(110) cubic MnRuCoSn surface (space group F$\bar{4}$3m, #216), 8.6 Å film by r2SCAN (remark: doubtful) => vacuum work function 4.4 eV
orthorhombic perovskite yttrium orthoscandate, substitutional Cd on the Sc site, 1 in 8 by r2SCAN => net μ$_{spin}$ per cell 1 μB, largest on-site spin moment 0.165 μB
Fr2NiCl6 (space group Fm-3m), (110) surface, 7.3 Å film by r2SCAN+rVV10 => ionisation energy 6.9 eV
glaserite-type K$_{1.5}$Na$_{0.5}$MoO$_{4}$ (space group P$\bar{3}$m1, #164), substitutional S on the O site (3-fold site), 1 in 24 by PBEsol => ΔE$_{sub}$ 2.2 eV